Calculated properties

| crystal | space group | case | method | remark | result |
|---|---|---|---|---|---|
| unpassivated CaO(100) surface | - | reaction Ca* + Hhfac(g) → Ca(hfac)* + H* (on O) at a top Ca atom (originally bonded to 5 O), 1.37 nm² cell | HSE06-D3(BJ)//r²SCAN+rVV10 | not checked against measurements | reaction energy ΔE for taking up the ligand -3.07 eV |
| (111)-oriented polar orthorhombic Hf$_{0.5}$Zr$_{0.5}$O$_2$ (space group Pca2_1) between short-circuited (0001)-oriented ruthenium electrodes | - | 6 cation planes thick, ordered alloy, hcp Ru strained to fit the film, abrupt single-domain model, polarization counted from cubic fluorite, with 1 O added for each outermost cation at its top interface, polarized away from the top interface, at the interface that the polarization points away from | r²SCAN+rVV10 | not checked against measurements; the film reconstructed here | d(outermost film cations–first electrode plane) 3.58 angstrom; buckling of the interfacial electrode plane 0.16 angstrom; Bader charge summed over the near half of the electrode, per interface area 7.83 e/nm²; mean Bader charge on the outermost oxygen atoms of the film -1.06 e; signed distance from the film's outermost cation plane to its outermost oxygen atom (outward positive) 2.40 angstrom |
| the reaction ring-C6* → chain-C6* on Si-terminated tetragonal MoSi2(112) | - | chain-C6: a chain of bare carbon atoms, ring-C6: a ring of bare carbon atoms | rev-vdW-DF2 | not checked against measurements; a pose that displaces a surface atom is lower | reaction energy E$_{rxn}$, non-interacting separate adsorbates -2.14 eV |
| OH-terminated m-HfO$_2$($\bar{1}$11) (terminal OH: 2.3 nm⁻², bridging OH: 2.3 nm⁻²) | - | O atom (in H2HfO2; bonded to H and Hf) of the adsorbed product of the step O-H* + O-Hf(OH)3* → (O)2Hf(OH)2* + H2O (earlier: HfCl4 binds at O-H and loses Cl as HCl, then H2O replaces the grafted group's Cl with OH, releasing HCl (three times)), coverage 0.76 per nm² | HSE06 ΔSCF on r²SCAN+rVV10 geometries | its lab check passed, but had no case like this; the product may have lower forms | O 1s binding energy (referenced to the vacuum level of the adsorbate-free surface, calibrated to one measured line) 537.16 eV; O 1s relative binding energy (substrate line set to zero) 1.96 eV |
| gas-phase reaction MoCpEt(CO)3 → MoCpEt(CO)2 + CO | - | - | a collision-limit estimate on r²SCAN-D4//PBE0-D3(BJ) | not checked against measurements | upper-bound log10 k(p→∞) at 200 °C, with k in s⁻¹ 4.7; upper-bound log10 k(p→∞) at 300 °C, with k in s⁻¹ 7.0; upper-bound log10 k(p→∞) at 400 °C, with k in s⁻¹ 8.6 |
| the aqueous equilibrium [Bi(H2O)8]³⁺ + NH3 ⇌ [Bi(NH3)(H2O)7]³⁺ + H2O | - | - | ωB97M-V/SMD//B3LYP-D4 with 12 explicit outer waters | this method missed its lab check; the method's mean absolute error on like measurements is 1.8 log units | lg K for complex formation at 25 °C 6.0; standard Gibbs free energy change for the reaction at 25 °C -34.5 kJ mol⁻¹ |
| F on O's site in amorphous In-Zn oxide (In:Zn = 1:2) | - | at an O site originally bonded to Zn at 1.88 Å, In at 2.03 Å, In at 2.05 Å | r2SCAN | a learned potential made the glass; not checked against measurements; one site in one model; in a larger cell the conduction band may take its electrons | (+1/−1) transition level below the conduction band -0.62 eV |
| amorphous In-Ga-Zn-O (In:Ga:Zn = 4:2:3) | - | In atom (bonded to 6 O; 3.81 Å from the defect) at an O vacancy holding one H (charge +1; as H on metal; the missing O was bonded to 2 In and 2 Ga; nearest metals Ga at 1.8 Å, Ga at 2.1 Å, In at 2.5 Å, In at 2.5 Å and Zn at 3.2 Å) | r2SCAN | not checked against measurements; a learned potential made the glass; without the cell's charged background, about 0.2 eV higher per unit of positive charge; with the core hole its sign may differ | In 1s binding energy shift without final-state effects, relative to the In average in the defect-free film -0.04 eV; defect-induced initial-state shift in the In 1s binding energy of the same atom 0.07 eV |
| YPdGa | Pnma | r2SCAN structure, axes b < a < c | r²SCAN + SOC | - | ballistic conductance per unit area across the (001) plane 0.344 ×10¹⁵ S/m²; ballistic conductance per unit area across the (100) plane 0.498 ×10¹⁵ S/m²; ballistic conductance per unit area across the (010) plane 0.501 ×10¹⁵ S/m²; ballistic conductance per unit area across the (110) plane 0.520 ×10¹⁵ S/m²; ballistic conductance per unit area across the (101) plane 0.453 ×10¹⁵ S/m²; ballistic conductance per unit area across the (011) plane 0.470 ×10¹⁵ S/m² |
| Y–O bond cleavage by F⁻ in the yttrium silicate cluster model Y(OH)$_2$(H$_2$O)-OSi(OH)$_3$ in aqueous solution | - | 3 further explicit waters, etchant at 1 mol/L, an alternative to the lowest path found, a path on which the metal first binds the new group | PBE0-D3(BJ)/SMD//B3LYP-D4 | this method missed its lab check; the metal has fewer neighbors than in many solids, so may react far more easily than its film; the metal may hold too few waters; ωB97M-V's barriers on metals are below measured ones; forms with a further bridge, which can be much lower, were left out | Gibbs free energy barrier at 25 °C (largest rise from the reactants or any preceding minimum) 32.2 kJ mol⁻¹ |
| β-Si3N4 | P63/m | C on Si's site, charge -2, C1 symmetry | PBEsol at r²SCAN's lattice | the defect has a further local mode, which wasn't calculated | mean C–N distance (defect C to 3 N neighbours) 1.500 angstrom |
| transition state in the aqueous cleavage of the Ge-H bond of Ge(SiH3)2(OH)-H (a cluster model of SiGe) by HF2⁻ | - | 3 further explicit waters, etchant at 1 mol/L, direct path with no adduct; at this point: Ge-F forms, Ge-H breaks and H transfer | ωB97M-V/SMD//B3LYP-D4 | - | Wiberg bond order (WBO) of the germanium–hydrogen bond to the leaving group 0.40; charge of the central Ge in Knizia's intrinsic atomic orbital scheme 0.73 e; IAO charge on the leaving H -0.30 e; Wiberg index of the developing Ge···F bond 0.37 |
| Si adatom on Si-terminated fluorite NiSi2(311) | - | ideal cut, lowest-energy termination | r2SCAN | not checked against measurements; a lower path may exist; this ideal face wouldn't be stable in equilibrium | hTST prefactor for jumps across [0$\bar{1}$1] 11 THz; magnitude of the imaginary mode frequency at the saddle point for the hop across [0$\bar{1}$1] 3.0 THz |
| α-GeTe | R3m | interstitial Ru | HSE06 | a lower state may be missing; a charge may not be stable; this method missed its lab check on levels | 0–0 transition energy for hole capture starting from charge state -1 0.44 eV; relaxation energy for hole capture in charge state -1 0.15 eV; average vibrational quantum for hole capture by a center of charge -1 14 meV; lower-bound estimate of the Huang–Rhys parameter S for hole trapping in charge state -1 10.5; classical barrier for nonradiative hole capture in charge state -1 0.14 eV; vertical emission energy for radiative hole capture by the -1 state 0.29 eV |
| single Ta adatom on the Cu(111) surface | - | - | transition-state theory on PBEsol with r²SCAN+rVV10's prefactor | the same calculation in r2SCAN+rVV10 missed its lab check on barriers; only a scale, as the barrier is under 3 kT | single-path hopping rate in the most favorable direction at 25 °C 2.4e+11 s⁻¹; single-path hopping rate in the most favorable direction at 100 °C 3.6e+11 s⁻¹; single-path hopping rate in the most favorable direction at 250 °C 5.6e+11 s⁻¹; single-path hopping rate in the most favorable direction at 400 °C 7.1e+11 s⁻¹ |
| m-ZrO$_2$($\bar{1}$11), clean surface | - | etch step *Zr + *OH + HBr(g) → *Zr-Br + H2O(g) (HBr turning OH into H2O; once the site has reacted with 1 HBr), 1.33 nm² cell | HSE06-D3(BJ)//r²SCAN+rVV10 | not checked against measurements; other bonds change too | overall reaction energy at the most favorable site found, separated reactants to separated products -0.61 eV |
| a-SiN:H ([H] = 20 at.%, cell composition Si$_{44}$N$_{62}$H$_{26}$) | - | one H2 molecule, at one cell's bottleneck, in a ring of 6 Si and 6 N atoms, centred 1.72 Å from the nearest atom of the undisturbed glass, closest contact H to H 1.76 Å, at the transition state | r²SCAN+rVV10 | the glass is a bond-switching model | guest harm. vib. freq. (highest, glass fixed) 4540 1/cm; 2nd highest harmonic frequency of the guest (host atoms fixed) 1040 1/cm; harmonic wavenumber ν̃ of the 3rd highest guest mode in a rigid glass matrix 750 1/cm; 4th highest harmonic frequency of the guest (host atoms fixed) 490 1/cm; 5th highest harmonic frequency of the guest (host atoms fixed) 410 1/cm |
| initially bare α-MoO3(010), after replacing 1.5 O per nm² by 2 F each | - | reaction O(surface) + 2 HF(g) → 2 F(surface) + H2O(g), 1.29 nm² cell | (RPA+rSE)@PBEsol//r²SCAN+rVV10 | not checked against measurements; rSE may overbind here; the slab may be too thin | avg. reaction energy, zero to current coverage -0.41 eV |
| amorphous In-Ga-Zn-O (In:Ga:Zn = 2:1:3) | - | O atom (bonded to 1 Ga and 3 Zn; 3.02 Å from the defect) at an O vacancy holding two H (charge +2; as one H on metal and a hydroxyl; the missing O was bonded to 1 In and 2 Zn; nearest metals Zn at 1.9 Å, In at 2.2 Å, Zn at 2.4 Å, In at 3.1 Å and Zn at 3.6 Å) | r2SCAN | such values missed their lab check; a learned potential made the glass | ¹⁷O NMR quadrupolar coupling parameter C_Q 3.24 MHz; EFG asymmetry parameter η 0.46 |
| H$_2$(ads) → 2 H(ads) on Mo(110) covered with 2.7 N(CH$_3$)$_2$ nm⁻² | - | 1.12 nm² cell | rev-vdW-DF2 | this method missed its lab check on clean surfaces' barriers; an adsorbed state may be short-lived; the top lies below the separated reactants or products | E$_a$ from the adsorbed reactant -0.01 eV |
| (In, Ta)-codoped t-ZrO$_2$ (P42/nmc) with dopants on 6.25% and 6.25% of cation sites, respectively | - | stress-free, one quasi-random Zr28In2Ta2O64 cell | PBEsol | the same calculation in r2SCAN+rVV10 missed its lab check | energy relative to the polar orthorhombic Pca2_1 phase 31.6 meV per formula unit |
| amorphous Al2O3 with 7.2 OH per nm² | - | reaction O-H* + Ru(EtCp)2 → O-Ru(EtCp)* + EtCpH (Ru(EtCp)2 = bis(ethylcyclopentadienyl)ruthenium) at a full inhibitor layer of ethanol (bound by EtOH + OH* → C2H5O* + H2O; 5.4 per nm²), 1.11 nm² cell, gas at 10 Pa | transition-state theory on optB88-vdW//r²SCAN+rVV10 | not checked against measurements; a higher saddle may lie on the way; from a constrained structure, not a true saddle; one patch of a glass that a learned potential made; the slab has a lower form; with estimated vibrations | Arrhenius activation energy for reaction from the adsorbed state (250 °C) 4.35 eV; common logarithm of the forward reaction rate coefficient (per second, from the adsorbed state) at 250 °C -30.0; log10 of the reactive sticking coefficient at 250 °C -39.7 |
| Ni(cyclo[CCHCHCHCH])(CH2CHCH2) adsorbed on Al/Ni-terminated NiAl(110) precovered with 0.6 Ni(Cp) per nm² | - | 1.64 nm² cell | r²SCAN+rVV10//rev-vdW-DF2 | the same calculation in rev-vdW-DF2 missed its lab check on clean surfaces; the clean surface's cell may differ in width | coverage-induced change in adsorption energy from the clean surface (positive if weaker) -0.02 eV |
| Ti(NMe2)4 adsorbed on bare bixbyite Y2O3(111) | - | coverage 0.52 per nm², intact | r²SCAN+rVV10 | - | shortest N(adsorbate)-Y(surface) bond length 2.45 angstrom; shortest Ti(adsorbate)-O(surface) bond length 1.90 angstrom; maximum adsorption-induced Ti–N bond length change 0.310 angstrom; maximum adsorption-induced C–H bond length change 0.021 angstrom; maximum adsorption-induced C–N bond length change 0.019 angstrom |